With DD-RSH-CAM with spin-orbit coupling, we obtain for ScGaO3 (C2/m) a calculated band-gap energy of 6.80 eV.